First-principles data

Task: estimate the DFT-PBEsol result for AgAl (P4/mmm).
Answer: DOS near E_F (about ±0.2 eV) 0.347 states/eV per atom

Q: What does DFT-HSE06 give for the (101) surface of Ti5In4Al (P4/mmm) (5.8 Å film)?
A: The electron work function is 3.43 eV.

Q: What does r2SCAN+rVV10+SOC give for CrClBr₂ (C2/m)?
A: The largest local magnetic moment (spin contribution) is 3.016 μB and the magnitude of the largest atomic orbital magnetic moment is 0.005 μB.

Task: estimate the DFT-PBEsol result for a neutral Si antisite on the Ge site (Si_Ge) in GeSi₅ (P6̄m2) (48-atom host supercell).
Answer: calculated largest E_g near the Fermi energy 0.256 eV and calculated energy of the lowest unoccupied state relative to the highest occupied state 0.256 eV

Q: What does DFT-PBEsol give for β-Er₂Si₂O₇(110) (t_film = 5.3 Å)?
A: The IP is 6.06 eV.

Task: estimate the DFT-HSE06 result for gold cobalt oxide (AuCoO₂) (P6₃/mmc).
Answer: volume per atom 10.9 A^3/atom

Q: What does DFT-HSE06 give for a substitutional Ge impurity at the C site (Ge_C) (4-fold site) in Al₂Zr₂Si₂C₅ (R3̄m) (1-in-15 replacement)?
A: The substitution energy E_sub is 4.83 eV.

Q: What does DFT (LDA) give for the Sc-Mo-Al compound ScMo₂Al₄ (I4/mmm)?
A: The formation enthalpy is -0.41 eV per atom.

Q: What does BEEF-vdW give for the (100) surface plane of potassium tin telluride (K₂Sn₃Te₅) (C2/m) (t_film = 13.6 Å)?
A: The calculated E_gap is 0.33 eV.

Q: What does DFT-PBEsol give for the (001) surface plane of tantalum niobium carbide (Ta₂NbC₃) (Cmcm) (t_film = 4.4 Å)?
A: The electron work function is 3.41 eV.

Q: What does DFT-HSE06 give for hafnium vanadium nitride (HfVN₂) (P4/mmm) (remark: doubtful: it includes the strain energy of another functional's geometry)?
A: The excess enthalpy over a mechanical mixture of Fm3̄m HfN and Fm3̄m VN is 76.57 meV atom⁻¹.

Task: estimate the DFT (LDA) result for a 2D sheet of magnesium cadmium chloride (MgCd₂Cl₆) (C2/m) (thickness 1 layer) (remark: doubtful: it includes the strain energy of another functional's geometry).
Answer: formation enthalpy -1.48 eV per atom

Q: What does DFT-r2SCAN give for Ti substituting for Te (site 5 of 5) in In7Te10 (R32) (1 in 20) (remark: doubtful: a label or description may not fit the structure that was computed)?
A: The average distance from the dopant site to its 3 nearest neighbors is 2.870 Å.

Q: What does DFT-r2SCAN give for a neutral Ga-site vacancy (V_Ga) (site 3 of 6) in ordered Ga₀.₇₅Al₀.₂₅P₀.₆₂₅As₀.₃₇₅ (Pm) (pure-element reservoirs, 32-atom supercell)?
A: The energy of formation is 3.85 eV.

Q: What does r2SCAN+SOC give for a 2D sheet of GeTe (R3̄m) (2 layers thick)?
A: The calculated E_gap is 0.24 eV.
In experiments on bulk GeTe (amorphous), the optical gap is 0.5 eV (300 K, photon energy where absorption coefficient is 100 cm-1, optical absorption).

Q: What does DFT-PBEsol give for the (100) surface of La2Sb (I4/mmm) (4.6 Å film)?
A: The electron work function is 2.75 eV.

Task: estimate the SevenNet-0 (machine-learned potential) result for cesium palladium sulfide (Cs₂PdS₂) (Immm).
Answer: bulk modulus B 29 GPa

Q: What does PET-MAD-S 1.6 (machine-learned potential) give for V4Ru4Ir5 (I4/m) (remark: without LO-TO splitting)?
A: The highest-frequency Γ mode without LO–TO splitting is 298 1/cm.

Q: What does GAM give for the (110) surface of V8Co (I4/mmm) (18.5 Å film)?
A: The electron work function is 4.64 eV.

Task: estimate the vdW-DF3-opt2 result for a substitutional Se impurity at the As site (Se_As) in ZnPdLa₂As₂O₂ (P4̄m2) (1-in-8 replacement).
Answer: DOS near E_F (about ±0.4 eV) 0.336 states/eV per atom

Task: estimate the PBEsol+DMFT result for a neutral Ir-on-Cr antisite in CrIr3 (P63/mmc) (24-atom cell).
Answer: maximum dynamically screened moment of a d shell in the paramagnetic state 0.593 μB and largest equal-time local magnetic moment of any d shell 2.133 μB

Task: estimate the mBEEF result for the Mg-La-Pd compound MgLaPd (P6̄2m).
Answer: DOS near E_F (about ±0.2 eV) 0.713 states/eV per atom

Task: estimate the vdW-DF-cx result for a substitutional Mo impurity at the Nb site (Mo_Nb) (next to 2 As and 4 P) in ordered Ta₀.₂₅Nb₀.₇₅As₀.₅P₀.₅ (P1) (1-in-9 replacement).
Answer: calculated energy of the lowest unoccupied state relative to the highest occupied state 0.000 eV

Q: What does DFT-HSE06 give for the (001) surface plane of indium tin telluride (In₄SnTe₅) (I4/mmm) (t_film = 15.5 Å) (remark: doubtful: it includes the strain energy of another functional's geometry)?
A: The specific surface energy is 0.18 J/m2.

Task: estimate the DFT-r2SCAN result for NbV2B6 (R-3m).
Answer: D_calc 5.750 g/cm³, ⟨d_NN⟩ 1.939 Å, unit-cell parameter a 5.251 Å, c-axis length 9.421 Å, average bond length from V to its 12 closest atoms 2.348 Å and average bond length from Nb to its 12 closest atoms 2.357 Å

Task: estimate the BEEF-vdW result for a substitutional Sn impurity at the As site (Sn_As) in ordered CoAs₀.₂₅Sb₀.₇₅ (Pmm2) (1-in-4 replacement).
Answer: DOS near E_F (about ±0.4 eV) 0.719 states/eV per atom

Q: What does DFT-PBEsol give for a substitutional Cu impurity at the Fe site (Cu_Fe) (next to 8 Fe) in Mn-Fe compound Mn₇Fe₉ (Pm3̄m) (1-in-18 replacement)?
A: The unit-cell parameter a is 5.551 Å, the average distance from the dopant site to its 8 nearest neighbors is 2.441 Å and the ΔV_atom/V_atom is 0.049 %.

Q: What does SCAN give for a substitutional Co impurity at the Ga site (Co_Ga) (4-fold site) in calcium gallium oxide (Ca₂Ga₂O₅) (Ima2) (dopant: Co, 25%)?
A: The total magnetic moment per cell is 4 μB and the largest local magnetic moment (spin contribution) is 2.934 μB.

Q: What does DD-RSH-CAM give for α-P3N5 (C2/c)?
A: The calculated largest E_g near the Fermi energy is 6.460 eV and the calculated energy of the lowest unoccupied state relative to the highest occupied state is 6.460 eV.
As measured, P3N5 (amorphous) has an optical gap of 5.1 eV (film, approximate value).

Q: What does DFT-HSE06 give for the (001) surface plane of Pd-In-Ga compound Pd₈InGa₂ (Immm) (t_film = 6.1 Å) (remark: doubtful: it includes the strain energy of another functional's geometry)?
A: The specific surface energy is 1.40 J/m2.

Q: What does DFT-r2SCAN give for a substitutional Cl impurity at the S site (Cl_S) (next to 3 Sn) in a sheet of Sn₂TaS₄Se₂ (1-in-12 replacement)?
A: The electron work function is 5.31 eV.

Task: estimate the DFT-HSE06 result for a neutral O interstitial in Hf4CuSi (P4/mcc) (24-atom cell, from the pure elements) (remark: doubtful: it includes the strain energy of another functional's geometry).
Answer: energy of formation -4.23 eV